Q: What does RPBE give for substitutional Nb (NbAg) in 3C-Ag (remark: the same calculation in PBEsol missed its lab check)?
A: The V_rel is 0.4 Å³, the dE_f/dε for biaxial strain in the (111) plane, tension positive is -2 meV/% and the strain derivative of the defect formation energy under uniaxial tension along [100] is 0 meV/%.